TiClI3 (P63mc), at 1.5 GPa | DFT (LDA) | theoretical smallest direct gap: 1.371 eV
RhCu2Ag2 (C2/m) | DFT-HSE06 | density of states N(E) averaged over approximately E_F ± 0.4 eV: 0.299 states/eV per atom | Voigt–Reuss–Hill shear modulus: 32.78 GPa | Young's modulus (Voigt–Reuss–Hill average): 90.46 GPa | highest phonon frequency at q = 0 for the cell used in the calculation: 196.5 1/cm | ΔH_mix relative to RhCu4 (I4/m) and RhAg4 (I4/m): 59.19 meV atom⁻¹ | polycrystalline Poisson's ratio ν (Hill average): 0.380
Bi2OSe2 (C2/m) | HSE06+D3(BJ) | theoretical band gap: 1.27 eV
tetragonal intermetallic Co3CuAl2 (#99) | DFT-r2SCAN (remark: doubtful) | B_0: 131 GPa